Calculated properties

Formula, Space group, Case, Functional, Remark, Mean density of states in a window of roughly ±0.4 eV centred on EF [states/eV per atom]
CSi7, Amm2, "Vac_Si (q = 0) center (site 5 of 5), 32-atom simulation cell", GFN1-xTB (tight binding), -, 0.246
TiNiSi2, Pmn2_1, -, rSCAN, -, 0.363
Ge2SiC, R3m, "P substituting for Si, 1 in 7", LDA, -, 0.170
HfZr2TiN4, P2/m, "Pb_Zr center (site 2 of 2), sublattice concentration 1/8", r²SCAN+rVV10, -, 0.338
MgCu2, Fd-3m, "Li_Cu center, sublattice concentration 1/16", GGA-PBE, -, 0.382
Pd6ZnHg, P-6m2, -, LDA, doubtful, 0.804
Ti3MoN2, Imm2, "B_i (q = 0) center, 30-atom supercell at -3% (001) epitaxial strain, {001} in tetragonal indexing", r²SCAN, -, 0.558
HfZr3N4, Pm-3m, "Ta_Hf center, sublattice concentration 1/4", r²SCAN, -, 0.296
Ti3V2Si3, P6_3/mcm, "Mn_V center, sublattice concentration 1/8", MS2, -, 0.615
AuCu3-type ScIn3, Pm-3m, "Vac_Sc (q = 0) center, 32-atom simulation cell", GGA-PBEsol, -, 0.468
NbWSe3Te, P3m1, "Ta_Nb center, sublattice concentration 1/4", PBE+D3(BJ), -, 0.461
OsZr, Pm-3m, "neutral Zr vacancy, 32-atom cell", rev-vdW-DF2, -, 0.323